Formula & Space group & Method & Formation energy per atom [eV per atom] \\
\hline
Ba2CdTaO6 & Fm-3m & DFT (r2SCAN) & -2.66 \\
CaHfZrN3 & P3m1 & DFT (r2SCAN) & -1.85 \\
YGe$_2$Si$_6$O & R-3m & DFT (r2SCAN) & -0.71 \\
MoTeO$_6$ & R-3 & hybrid DFT (HSE06) & -1.25 \\